{"formula": "Al6N2As3Sb", "sg": "P3m1", "case": "on the lattice of Ga6N2As3Sb", "xc": "PBE0", "calculated band gap E_g [eV]": 0.0}
{"formula": "SnHfSiO6", "sg": "P2, #3", "case": "+2% uniaxial strain along [010]", "xc": "DFT (PBEsol)", "atomic volume [Å^3/atom]": 20}
{"formula": "Ag", "sg": "P6/mmm", "xc": "DFT (PBEsol)", "DOS near E_F (about ±0.2 eV) [states/eV per atom]": 0.263, "⟨v_F⟩ [10⁵ m/s]": 12.94}
{"formula": "LaZnSn", "sg": "Ima2", "case": "+1.6% uniaxial strain along [010]", "xc": "revPBE", "DOS near E_F (about ±0.2 eV) [states/eV per atom]": 0.545}
{"formula": "WSeTe", "case": "sheet, -2% biaxial strain in its plane", "xc": "DFT (PBEsol)", "direction-averaged hole mass m_h (harmonic mean) [mₑ]": 0.610, "strain energy [meV per atom]": 12.00, "mean normal membrane stress (tension positive) [N/m]": -2.932}
{"formula": "In8Te3Se3S2", "sg": "P3m1", "xc": "HSE06@PBE", "calculated band gap E_g [eV]": 0.6}
{"formula": "TiNbAlC", "sg": "P-3m1", "xc": "DFT (PBEsol)", "atomic volume [Å^3/atom]": 14}
{"formula": "Y2Sc2InGa2N7", "sg": "Imm2", "case": "+1% biaxial strain in the (010) plane", "xc": "DFT (PBEsol)", "electron band mass [mₑ]": 0.35}
{"formula": "ScZnInO4", "sg": "R3m, #160", "xc": "MACE-MPA-0 (machine-learned potential)", "elastic stiffness coefficient c44 [GPa]": 48.34}
{"formula": "Ga5AlN6", "sg": "Cm, #8", "case": "+3% biaxial strain in the (100) plane", "xc": "RPBE", "calculated band gap E_g [eV]": 1.5}
{"formula": "In5GaP6", "sg": "P3m1, #156", "xc": "PBE+D4", "remark": "doubtful: it includes the strain energy of another functional's geometry", "enthalpy of formation [eV atom⁻¹]": -0.2}
{"formula": "MgSnO2", "sg": "P3m1, #156", "xc": "r2SCAN meta-GGA", "calculated band gap E_g [eV]": 0.4}